Calculated properties

amorphous indium-gallium oxide (1:5 In:Ga), O atom (bonded to 3 Ga; 2.77 Å from the defect) (the higher in coupling of 2 such) at an O vacancy with one H 2.9 Å away (charge -1; as H on metal; the missing O was bonded to 4 Ga; the metals nearest to the vacant site are Ga at 1.4 Å, Ga at 1.5 Å, Ga at 2.4 Å, Ga at 3.5 Å and Ga at 3.8 Å) by LAK on r²SCAN geometries (remark: such values missed their lab check; a learned potential made the glass; metals trap two of the electrons, and in HSE06 such forms are almost never as stable as charge +1) → quadrupole coupling C_Q of ¹⁷O 6.23 MHz